Simulation summary

| Formula | Symmetry | System | Functional | Remark | Result |
|---|---|---|---|---|---|
| amorphous Al$_{2}$O$_{3}$ surface with OH at an areal density of 7.2 nm⁻² | - | surface O atom (bonded to 2 Al; 4.9 Å below the adsorbate-free surface's top heavy atom) beside reacted Zr(NEtMe)4 (turned into C12H33N4Zr (with H from the slab, on O)), adsorption density 0.45 nm⁻² | r²SCAN ΔSCF on r²SCAN+rVV10 geometries | its lab check passed, but had no case like this; one small patch, and a learned potential made the glass; the surface is metastable, as it has a lower form; other products may be lower | BE(O 1s) relative to E$_{vac}$ of the surface prior to adsorption (single-line experimental calibration) 534.58 eV; ΔBE(O 1s) vs. the substrate peak -1.45 eV; O 1s XPS shift due to initial-state effects, measured from the substrate's own peak -1.33 eV; O 1s final-state shift vs. the substrate line -0.12 eV |
| reaction Rh(Me-amd)(CO)2* → Rh(Me-amd)(CO)* + CO* on Rh(111) precovered with 10.2 O per nm² | - | 1.57 nm² cell, Me-amd: N,N'-dimethylacetamidinate | rev-vdW-DF2 | this method missed its lab check on clean surfaces' barriers | activation energy (E$_{a}$) relative to the adsorbed reactant state 0.28 eV; apparent activation energy relative to the gas-phase reactant -1.51 eV; ΔΔE_TS (covered − clean, each vs. gas phase) 1.85 eV |
| wurtzite Zn0.67Mg0.33O with Sc on 8.33% of the cation sites and compensating vacancies on 4.17% of the cation sites | - | stress-free, one quasi-random Zn26Mg16Sc4O48 cell | DFT-HSE06 | not checked against measurements; functionals disagree widely | kt² 23.1 % |
| 4H-carborundum | P6$_{3}$mc, #186 | As$_{Si}$–Cl$_{C}$ pair, hk pair with h on the Si sublattice and k on the C sublattice, net magnetic moment 1 μB when the charge is +3 and 0 μB when it is +2 | DFT-r2SCAN | the pair isn't bound at some charges | generalized coordinate change ΔQ, charge states +3/+2 2.12 amu^½ Å; max. atomic displacement, +3/+2 0.23 Å |
| amorphous In-Ga-Zn-O (In:Ga:Zn = 2:3:1) | - | Ga atom (bonded to 5 O at 1.88 to 1.99 Å), defect-free, melt-quenched sample 5 | LAK on r²SCAN geometries | such values missed their lab check; a learned potential made the glass | C_Q(⁷¹Ga) 19.4 MHz |
| α-quartz silicon(IV) oxide | P3$_{2}$21, #154 | Mg$_{Si}$–Li$_{i}$ pair, M$_{tot}$ = 2 μ_B at q = +1, M$_{tot}$ = 1 μ_B at q = 0 | DD-r²SCAN + one-dimensional multiphonon theory with HSE06 coupling | the spin is unsure; from an extrapolated curve; such values missed their lab check badly, and real capture can be far faster | direct nonradiative multiphonon hole capture cross section at T = 300 K, initial charge state 0 7e-18 cm² |
| the gas-phase ligand exchange NiH(tmeda)Cl + SiH4 → NiH2(tmeda) + SiH3Cl | - | tmeda: tetramethylethylenediamine | ωB97M-V//ωB97X-D3(BJ) | not checked against measurements; a ground state's spin is unsure | ΔH$_{r}$(T = 298 K) 61.2 kJ mol⁻¹; Gibbs free energy of reaction at 100 °C and 1 bar 63.2 kJ mol⁻¹; Gibbs free energy of reaction at 200 °C and 1 bar 63.4 kJ mol⁻¹; Gibbs free energy of reaction at 300 °C and 1 bar 63.6 kJ mol⁻¹; Gibbs free energy of reaction at 400 °C and 1 bar 63.8 kJ mol⁻¹ |
| hydroxylated monoclinic HfO$_{2}$($\bar{1}$11) surface (2.3 terminal OH/nm², 2.3 bridging OH/nm²) | - | I atom (bonded to Ti) of intact adsorbed TiI4, adsorption density 0.76 nm⁻² | r²SCAN on r²SCAN+rVV10 geometries | a bond of the surface opens | net Bader charge of the iodine atom in the ground state -0.51 e; Bader atomic charge q(I) in the core-hole final state, hole charge counted 0.10 e; adsorbate Bader electron gain in the core-hole state (overstates charge transfer) 0.22 |
| amorphous In-Ga-Zn-O (In:Ga:Zn = 3:2:1) | - | O atom (bonded to 2 In and 1 Ga; 3.19 Å from the defect) at an O vacancy (charge +2; the missing O was bonded to 1 Ga and 3 Zn; nearest metals Zn at 2.4 Å, Zn at 2.5 Å, Zn at 2.6 Å, Ga at 2.7 Å and In at 3.1 Å) | LAK on r²SCAN geometries | such values missed their lab check; a learned potential made the glass | ¹⁷O NMR quadrupolar coupling parameter C_Q 4.94 MHz |
| β-Si$_{3}$N$_{4}$(0001) with 6.0 NH$_{2}$/nm² and 6.0 NH/nm² | - | band of the Si-N stretch of NH2 bonded to Si (mixed with the motion of the slab's own bonds; 3 modes per cell) at the reacting site after the step N-H* + SiMe3(NMe2) → N-SiMe2(NMe2)* + CH4, slab model with a cell area of 1.5 nm² | r²SCAN+rVV10 | the product may have lower forms | average length of the bonds undergoing the stretching vibration 1.727 Å; k$_{∥}$ (Cartesian, interatomic, along the bond) 20.3 eV/Å²; fraction of the band's vibrational character from the assigned motion 75 % |
| a-InGaO (In:Ga = 1:2) | - | O atom (neighbours Ga at 1.80 Å (which has 4 O), Ga at 1.83 Å (4 O), In at 2.22 Å (4 O); 3.0 Å from the defect) at an O vacancy (charge 0; the missing O was bonded to 1 In and 3 Ga; nearest metals In at 1.8 Å, Ga at 1.9 Å, Ga at 2.3 Å, Ga at 2.3 Å and Ga at 3.2 Å), convolved with a 1 eV broadening function, energies calibrated on the observed peak of ZnO | r²SCAN with half a core hole | not checked against measurements; a learned potential made the glass | cross section at the 1st of 4 maxima in the O K-edge NEXAFS spectrum 0.75 Mb; O K-edge absorption cross section at the 2nd of 4 peaks 1.12 Mb; maximum cross-section of the 3rd of 4 peaks in the O K-edge absorption spectrum 1.10 Mb; O K-edge NEXAFS peak height (absolute cross section, 4th of 4 peaks) 0.52 Mb |
| Si$_{0.5}$Ge$_{0.5}$(001)/SiO$_{2}$ interface with Si$_{0.5}$Ge$_{0.5}$ pseudomorphically strained to Si | - | Si dangling bond (backed by two Si and one Ge, a centre of the Pb family) with added H near the interface, d$_{int}$ = 0.9 Å (in Si$_{0.5}$Ge$_{0.5}$, from interface #1) | DFT-r2SCAN | one site in one model; shallow levels aren't counted; a lower structure may be missing | lowest-energy charge state over the entire Si$_{0.5}$Ge$_{0.5}$ bandgap 0.00 e |
| oxygen vacancy near the interface of silicon (111) with SiO$_{2}$ | - | z = 4.5 Å into a-SiO$_{2}$ (z = 0 at interface 1), bonding neighbors: 2 Si | HISS | one site in one model; shallow levels aren't counted | stable charge state throughout the Si band gap 0.00 e |
| ZrSiO4 | I41/amd | F on O's site next to a vacancy of O, charge 0, spin 1/2, about Cs symmetry, nucleus: Zr with 6 O at 2.11 to 2.27 Å and 1 F at 2.28 Å, 3.07 Å from the atom with the most spin | r²SCAN on HSE06 geometries | not checked against measurements; this charge is never the stable one | quadrupole interaction constant eQV_zz/h for zirconium-91 -31.6 MHz |
| the reaction CH3CHCHC* → CH2CHCHC* + H* on Al/Cu-terminated θ-CuAl2(101) | - | - | rev-vdW-DF2 | this method missed its lab check | activation energy (E$_{a}$) relative to the adsorbed reactant state 1.26 eV |
| V_Si on Si-terminated C11b WSi$_{2}$(101) | - | bulk-terminated, minimum-surface-energy termination | RPBE | the same calculation in r2SCAN missed its lab check on pure metals' adatoms; this ideal face wouldn't be stable in equilibrium | migration energy along [010] 1.04 eV; migration energy E$_{m}$ for motion across [010] 1.37 eV |
| amorphous Ga-Zn oxide (Ga:Zn = 5:1) | - | O atom (bonded to 3 Ga at 1.86 to 1.95 Å), defect-free, quenched sample 7 | r²SCAN with semicore states | such values missed their lab check; a learned potential made the glass | ¹⁷O NMR quadrupolar coupling parameter C_Q 6.34 MHz |
| heavily doped AlP (F-43m) with 3.12% substitution of P by S ([S] = 7.6×10²⁰ cm⁻³) | - | periodic dopants in the neutral charge state, lattice vectors of the r2SCAN-relaxed undoped host, spin-orbit effects omitted | LAK on r²SCAN geometries | not checked against measurements | height of the Fermi level above the conduction band bottom in the undoped crystal with the same free-electron density and a uniform neutralising background 0.324 eV |
| a-GaZnO (Ga:Zn = 2:1) | - | Ga atom (bonded to 5 O; 2.54 Å from the defect) at interstitial H (charge -1; as a hydroxyl; nearest metals Zn at 2.2 Å, Zn at 2.5 Å, Ga at 2.5 Å, Ga at 2.7 Å and Ga at 2.7 Å) | DFT-r2SCAN | such values missed their lab check; a learned potential made the glass; the structure isn't a minimum in HSE06; metals trap two of the electrons; includes a lasting rearrangement of the glass | C_Q(⁷¹Ga) 13.5 MHz; quadrupolar asymmetry parameter η$_{Q}$ 0.58 |
| MoP | P-6m2 | WC-type structure, in shear on (10-10) along [-12-10], other stresses relaxed | DFT-r2SCAN | not checked against measurements | critical engineering shear strain at the stress peak 21 % |
| Ag substituting for one Si atom 5.4 Å below the Si-terminated (021) surface of TiSi$_{2}$ in the C49 structure | - | axes labelled so that a < c < b | rev-vdW-DF2 | this method missed its lab check on pure metals; the real surface would probably be partly covered by its own adatoms | substitution energy of Ag for Si relative to bulk Ag and bulk Si 1.65 eV |
| bare rutile SnO$_{2}$(110) after adsorption of 9.3 H per nm² | - | reaction 1/2 H2(g) → H(surface), in-plane supercell area: 1.29 nm2 | HSE06//r²SCAN+rVV10 | not checked against measurements; a rebuilt layer, which a real surface needn't reach; sensitive to the slab's thickness | mean energy of reaction for building up this coverage from zero -0.65 eV; incremental reaction energy, averaged from 6.2 per nm² up to this coverage -0.55 eV |
| monoclinic Hf$_{0.5}$Zr$_{0.5}$O$_{2}$ of space group P21/c doped with Al at a 6.25% cation-site fraction and H at a 3.12% anion-site fraction | - | fully relaxed Hf$_{15}$Zr$_{15}$Al$_{2}$O$_{62}$H$_{2}$ supercell, one special quasi-random structure | DFT (LDA) | not checked against measurements | total energy difference with respect to the polar Pca2_1 polymorph -36.6 meV per formula unit |
| the reaction Ir(acac)(CO)2* → Ir(CO)2* + acac* on Ir(111) precovered with 15.5 Zn per nm² | - | 1.61 nm² cell, acac: acetylacetonate | optB88-vdW//rev-vdW-DF2 | the same calculation in rev-vdW-DF2 missed its lab check on clean surfaces' barriers; DFT didn't follow the whole path; it binds differently on the clean surface | ΔΔE_TS (covered − clean, each vs. gas phase) 1.51 eV |
| the gas-phase dissociative electron attachment e⁻ + NbCl5(NCMe) → NbCl5⁻ + MeCN | - | NCMe: acetonitrile | r²SCAN-D4//ωB97X-D3(BJ) | not checked against measurements | thermochemical onset at 0 K -2.21 eV |
| solid Fe(C17H29)(C13H19) (C17H29 has SMILES CC(C)(C)c1cc(C(C)(C)C)[c-](C(C)(C)C)c1, C13H19 has SMILES C=C(C)[CH-]C1=CCC2CC1C2(C)C) | - | molecular solid, SG P212121, 4 f.u./primitive cell | rev-vdW-DF2 | - | Fe-C bond length (avg.) 2.096 Å; shortest H···H contact between neighboring molecules 2.08 Å; closest approach of carbon and hydrogen atoms in different molecules 2.71 Å; shortest C···C contact between neighboring molecules 3.46 Å |
| molybdenum | Im$\bar{3}$m, #229 | randomly distributed substitutional V on Mo sites, 6.0 defects per 100 lattice sites | r²SCAN on PBEsol geometries | - | estimated relative weight of Mo states in the Fermi-level PDOS 93 %; estimated relative weight of V states in the Fermi-level PDOS 7 % |
| amorphous In-Ga-Zn-O (In:Ga:Zn = 3:1:1) | - | O atom (bonded to 1 In and 2 Zn at 1.96 to 2.01 Å), defect-free, melt-quenched sample 7 | r²SCAN with semicore states | such values missed their lab check; a learned potential made the glass | ¹⁷O NMR quadrupolar coupling parameter C_Q 5.49 MHz |
| Ta in place of one N atom in the top plane of the N-terminated ε-TaN(10-11) surface | - | Ta relaxes off the site | RPBE on rescaled rev-vdW-DF2 geometries | the same calculation in rev-vdW-DF2 missed its lab check on pure metals | substitutional formation energy of Ta on the N site relative to bulk Ta and NH$_{3}$(g) − 3/2 H$_{2}$ 3.53 eV |
| amorphous In-Ga-Zn-O (In:Ga:Zn = 1:3:6) | - | O atom (bonded to 2 Ga and 1 Zn; 3.17 Å from the defect) at an O vacancy (charge +2; the missing O was bonded to 1 Ga and 3 Zn; nearest metals Zn at 2.0 Å, Zn at 2.1 Å, Zn at 2.1 Å, Ga at 2.5 Å and Zn at 3.2 Å) | LAK on r²SCAN geometries | such values missed their lab check; a learned potential made the glass | ¹⁷O NMR quadrupolar coupling parameter C_Q 4.77 MHz |
| amorphous In-Ga oxide (In:Ga = 3:1) | - | O atom (of those within 4 Å) whose 1s level changes most at interstitial H (charge -1) | r²SCAN ΔSCF | not checked against measurements; a learned potential made the glass; without the cell's charged background, about 0.2 eV higher per unit of positive charge; some sites may ionize in a larger cell; some sites aren't minima in HSE06; some sites include a lasting rearrangement of the glass; most sites probably have a lower form | mean O 1s core-level binding-energy shift over 34 sites (relative to the O mean in the defect-free film) -0.37 eV; O 1s chemical shift with respect to the average O 1s binding energy in the defect-free film, lowest of 34 sites -1.00 eV; highest of 34 site-resolved oxygen 1s binding-energy shifts, with the oxygen mean in the defect-free film taken as zero 0.34 eV; average O 1s binding energy of the 8 sites bonded to 2 In and 1 Ga minus the average for O in the defect-free film -0.25 eV; O 1s ⟨ΔE$_{b}$⟩ over the 10 sites with bonds to 3 In (zero at the mean O binding energy of the film without defects) -0.60 eV; average O 1s binding energy of the 3 sites bonded to 3 In and 1 Ga minus the average for O in the defect-free film -0.20 eV |
| peroxyacetic acid/HF oxidation of the Si-Si bond in the silicon cluster model Si(SiH$_{3}$)$_{3}$-SiH$_{3}$, in water | - | 3 extra explicit H2O, preassociated etchant at 1 mol/L, multistep oxidation | ωB97M-V/SMD//B3LYP-D4 | this method missed its lab check | ΔG of the reactant complex vs. separated reactants (25 °C) 23.3 kJ mol⁻¹; relative Gibbs energy of TS1 (Si-O bond forming and H transfer, 25 °C, separated reactants taken as zero) 110.6 kJ mol⁻¹; ΔG of the pre-cleavage intermediate measured from the separated reactants at 25 °C 96.8 kJ mol⁻¹; G$_{rel}$ of TS2 (Si–O formation + Si–Si scission + O–O scission + H transfer, 25 °C, zero at isolated reactants) 111.5 kJ mol⁻¹; relative Gibbs energy of the post-reaction complex (25 °C, separated reactants as zero) -447.5 kJ mol⁻¹ |